Calculations on ordered ZnSe0.5Te0.5 (P2, no. 3) with PBE+D3(BJ) yield a mean electron mass of 0.06 m_e.
Calculations on ordered Sn0.75Ge0.25Se2 (P2/m, no. 10) with revPBE+D3(BJ) (remark: doubtful) yield a mean electron mass of 0.36 m_e.